DFT results

| Compound | Symmetry | Case | Method | Remark | Result | observed |
|---|---|---|---|---|---|---|
| MgZn2S3 | P3m1, No. 156 | - | PBE | - | computed band gap Eg 2.2 eV | - |
| CdSnCu2O4 | C2, No. 5 | - | r2SCAN+D3(BJ) | - | net magnetic moment μ 0.1 μ_B/atom | - |
| ordered In0.4Ga0.6As | C2, No. 5 | ε_[100] = -1.2%, uniaxial | PBEsol | - | longest Ga–neighbour distance in the first coordination sphere 2.465 Å; strain averaged over the two transverse directions 0.370 % | - |
| body-centered tetragonal In | - | 4 GPa | RPBE | - | average DOS within approximately ±0.2 eV of the Fermi level 0.442 states/eV per atom; average vF 15.08 10⁵ m/s | - |
| Li2AuP | Cmcm, No. 63 | - | PBE+D3 | - | formation energy per atom -0.6 eV atom⁻¹ | - |
| Hf4SO7 | P1 | +2% uniaxial strain along [010] | PBE | - | average electron effective mass 1.57 m_0 | - |
| delta-MoN | P63mc, No. 186 | +2% equibiaxial strain in (0001) | BLYP | doubtful: the average over energy may be far from the value at the Fermi level itself, and can even change the other way | average DOS within approximately ±0.4 eV of the Fermi level 0.394 states/eV per atom | - |
| CaPbZr2O6 | I-42m | on the lattice of SrPbZr2O6 | HSEsol | - | computed direct gap Eg,dir 4.374 eV | - |
| zincospiroffite (Zn2Te3O8) | - | +3% biaxial strain parallel to (001), zero out-of-plane strain | LAK | - | hole effective mass (harmonic mean over directions) 2.187 m_0 | - |
| ScNb3 | P2/m, No. 10 | - | PBEsol | - | density 7.326 g/cm3; mean nearest-neighbor separation 2.811 Å; a-axis length 2.844 Å; b-axis lattice constant 4.654 Å; c lattice constant 5.618 Å; interaxial angle β in the conventional cell 99.34 ° | - |
| SnSi2O6 | C222 | on the lattice of GeSi2O6 | PBE | doubtful | hole effective mass (harmonic mean over directions) 2.087 m_0 | - |
| CaAu2Si2 | I4/mmm, No. 139 | with the lattice vectors of CaNi2Si2 | LDA | - | average DOS within approximately ±0.2 eV of the Fermi level 0.229 states/eV per atom | - |
| BaLa3Sb3S | P-6m2 | - | PET-OMat-S (machine-learned potential) | - | lowest zone-center optical phonon frequency (negative if imaginary) 40.02 cm^-1 | - |
| LiC | Fm-3m, No. 225 | - | WC | - | average DOS within approximately ±0.2 eV of the Fermi level 0.558 states/eV per atom; average vF 5.529 10⁵ m/s | - |
| ordered GaP0.2As0.8 | R3m, No. 160 | - | PBE | - | average electron effective mass 0.03 m_0 | - |
| ordered Ba0.5Sr0.5HfO3 | P4/mmm, No. 123 | +1.5% equibiaxial strain in (001) | HSE06@PBE | - | computed band gap Eg 5.3 eV | - |
| fcc Au | - | - | PBE | - | a-axis length 4.155 Å; density 18.24 g/cm3; mean nearest-neighbor separation 2.938 Å | a = 4.078 Å (fcc, 298 K), density = 19.32 g/cm³ (fcc, 273 K) |
| HfGeO4 | Cmmm | - | HSE06@PBE | - | computed band gap Eg 3.6 eV | - |
| tetragonal scheelite LuNbO4 | - | 5 GPa | PBEsol | - | V/N 11 Å³ per atom | - |
| PtPdNi2Si4 | Pm, No. 6 | +1% equibiaxial strain in (010) | LDA | - | average DOS within approximately ±0.2 eV of the Fermi level 0.326 states/eV per atom; strain energy Es 1.499 meV per atom; direction-averaged in-plane stress σip (positive for tension) 2.041 GPa | - |
| MoRu2Al | Fm-3m | - | r2SCAN+rVV10 | without LO-TO splitting | highest phonon wavenumber at q = 0 (without LO–TO splitting) 323 cm^-1 | - |
| Ba2CaIrO6 | Fm-3m | +2.4% uniaxial strain along [001], other dimensions held | r2SCAN | not the ground state | largest on-site spin moment 1.623 Bohr magnetons | - |
| ZrTa2C3 | P-3m1, No. 164 | - | PBEsol | - | average DOS within approximately ±0.4 eV of the Fermi level 0.288 states/eV per atom | - |
| spinel Mg2VO4 | - | spin-restricted | LAK | doubtful: it includes the strain energy of another functional's geometry | energy relative to the ferromagnetically initialized configuration 489.7 meV per V atom | - |
| Fe2SnSi | P-6m2 | at 6 GPa | PBEsol | - | a-axis length 5.054 Å; c lattice constant 7.678 Å; density 7.580 g/cm3; mean nearest-neighbor separation 2.384 Å; smallest first-neighbour distance of iron 2.318 Å; longest Fe–neighbour distance in the first coordination sphere 2.587 Å | - |
| Sc2AlN3 | C2/m, No. 12 | ε_[100] = -3%, uniaxial | WC | - | computed direct gap Eg,dir 0.938 eV | - |
| L12 TiPt3 | - | -1.2% equibiaxial strain in (001) | AM05 | - | average DOS within approximately ±0.2 eV of the Fermi level 0.384 states/eV per atom; average vF 2.798 10⁵ m/s; strain energy Es 5.659 meV per atom; direction-averaged in-plane stress σip (positive for tension) -5.232 GPa | - |
| CePd2Si2 | I4/mmm, No. 139 | -0.8% equibiaxial strain in (001) | PBEsol | - | electronic density of states at the Fermi level N(EF) 1.067 states/eV per atom; electron spin polarization in an energy window around EF 8.76 %; largest on-site spin moment 0.172 Bohr magnetons; strain energy Es 1.178 meV per atom; direction-averaged in-plane stress σip (positive for tension) -1.279 GPa | unstrained CePd2Si2 (I4/mmm): ordered moment = 0.7 μB (for Ce) |
| Ti3Zn | Pm-3m | - | MACE-MPA-0 (machine-learned potential) | - | modulus of rigidity (Hill average) 37.25 GPa; polycrystalline Young's modulus (Hill) 99.58 GPa; second-order elastic constant C11 123.8 GPa; second-order elastic constant C12 90.49 GPa; second-order elastic constant C44 63.37 GPa; Poisson's ratio (Voigt–Reuss–Hill average) 0.337 | - |
| ordered ScIn0.5Ga0.5O3 | P-3m1, No. 164 | +1% equibiaxial strain in (0001) | SevenNet-0 (machine-learned potential) | - | V/N 13 Å³ per atom | - |
| MgScGaO4 | R3m, No. 160 | - | PBEsol | - | average electron effective mass 0.41 m_0 | - |
| rhombohedral Al4C3 | R-3m, No. 166 | +2.4% equibiaxial strain in (11-20) | SevenNet-l3i5 (machine-learned potential) | - | lowest zone-center optical phonon frequency (negative if imaginary) 168.0 cm^-1 | - |